Crystal, Space group, System, Functional, Result
In6O8TaV, #25, "(001)-plane biaxial strain: +1.6%, cell clamped out of plane", DFT-PBEsol, strain energy 2.028 meV per atom; direction-averaged in-plane stress σ_ip (positive for tension) 1.324 GPa
Ba2LaO6Ta, #14, +2.4% equibiaxial strain in (010), PET-MAD-S 1.6 (machine-learned potential), strain energy 11.90 meV per atom; direction-averaged in-plane stress σ_ip (positive for tension) 4.747 GPa
α-B2O3, #152, "+3% strain along [0001], no Poisson relaxation", DFT-r2SCAN, strain energy 0.769 meV per atom; longitudinal stress in uniaxial tension (+) or compression (−) 1.513 GPa
Pd4Ag, R-3m, +2% uniaxial strain along [11-20], DFT-r2SCAN, strain energy 2.461 meV per atom; longitudinal stress in uniaxial tension (+) or compression (−) 2.095 GPa
As7Lu2SbSc6, #44, -1% uniaxial deformation along [010], SG4, strain energy 1.279 meV per atom; longitudinal stress in uniaxial tension (+) or compression (−) -2.010 GPa
CsH2O8P2Sc, #14, +1.5% uniaxial deformation along [100], r2SCAN+D3(BJ), strain energy 0.794 meV per atom; longitudinal stress in uniaxial tension (+) or compression (−) 1.333 GPa
C3TiV3, #160, +3% equibiaxial strain in (0001), GFN1-xTB (tight binding), strain energy -102.3 meV per atom; direction-averaged in-plane stress σ_ip (positive for tension) -9.973 GPa
SSe2TeZn4, #8, "+2.4% strain along [010], no Poisson relaxation", PET-OMat-S (machine-learned potential), strain energy 3.752 meV per atom; longitudinal stress in uniaxial tension (+) or compression (−) 2.050 GPa